First-principles data

Task: estimate the RPBE//rev-vdW-DF2 result for the reaction Cu(P(CH3)3)(Cp)* → Cu(P(CH3)3)* + (Cp)* on Cu(111) (remark: no saddle, as the path falls straight to the products).
Answer: energy of the proposed path's top relative to the gas-phase reactant 0.19 eV

Q: What does RPBE//rev-vdW-DF2 give for the dissociation of adsorbed MoOF₄ into adsorbed MoF₄ and O on Al-precovered Mo(110) (14.3 Al atoms per nm²) (cell cross-section 1.12 nm^2) (remark: the barrier may be far too high, as the path may not begin at the reactant's lowest pose; the barrier may be far too high, as the top wasn't joined to the reactant; no saddle, as the path falls straight to the products)?
A: The energy of the proposed path's top relative to the gas-phase reactant is -1.28 eV.

Q: What does rev-vdW-DF2 give for the reaction SiH2Cl2* → SiHCl2* + H* on Si-terminated NbSi2(10-12) precovered with 7.8 CH3 per nm² (1.53 nm² cell) (remark: this method missed its lab check on clean surfaces' barriers; the surface itself rearranges; the layer rearranges into a higher form than its reference, and a lower one may exist; may include a further rebuilding of the surface; the barrier may be far too high, as the top wasn't joined to the reactant; any barrier to entering the layer is left out; no saddle, as the path falls straight to the products)?
A: The energy of the proposed path's top relative to the gas-phase reactant is 0.39 eV.

Task: estimate the rev-vdW-DF2 result for dissociation of adsorbed I2 into 2 I adatoms on the Al-terminated Ni₂Al₃(10-11) surface (remark: this method missed its lab check; no saddle, as the path falls straight to the products; a reactant or product has no intact minimum).
Answer: energy of the proposed path's top relative to the gas-phase reactant -1.71 eV